Calculated properties

Calculations on InGaP2 (space group I-42d) with DFT-r2SCAN yield a volume of 22.9 Å³ per atom.
With DFT-HSE06, we obtain for K2CuAs (space group Cmcm) a calculated energy gap of 1.76 eV.
Calculations on K2ZnCoO4 (space group Pc) with DFT-r2SCAN yield a net magnetic moment μ of 0.00 Bohr magnetons per atom.
With DFT-r2SCAN, we obtain for the (001) facet of Sn(PO4)F (space group P4/n) a surface formation energy of 0.54 J m⁻².
Calculations on the (001) facet of HfTa2N (space group P4/nmm) with DFT-r2SCAN yield a surface formation energy of 2.02 J m⁻².
Calculations on rock-salt BaO (space group Fm-3m) with r2SCAN0 yield a formation energy per atom of -2.75 eV/atom. Measurements on it find a formation enthalpy of -553.5 kJ/mol (NaCl type, 298 K).
With DFT-r2SCAN, we obtain for HoBiIn2O6 (space group Pmc21) a density of 8.78 g/cm3.
With r2SCAN+U+rVV10, we obtain for the (10-1) facet of VO2F (space group C2/c) (remark: may be polar) a surface formation energy of 1.42 J m⁻².
With DFT-r2SCAN, we obtain for Na3Ga2(PO4)3 (space group Ia-3d) a shear modulus of elasticity of 74 GPa and an elastic modulus of 186 GPa.
With HSEsol, we obtain for BaSr3Te2Se2 (space group P4/nmm) a calculated smallest direct gap of 2.05 eV, a calculated band gap including spin-orbit coupling of 1.75 eV, a density of 4.89 g/cm3 and a signed distance to the hull of all other phases (positive above) of 34 meV/atom.
With r2SCAN+rVV10, we obtain for TlIn2Ga2O6(AsO4) (space group P-1) a bulk modulus B of 98 GPa.
With DFT-PBEsol, we obtain for Zr3Co4Si4 (space group Immm) a ρ(300 K) for 8 nm × 8 nm wire of 35.7 μΩ-cm.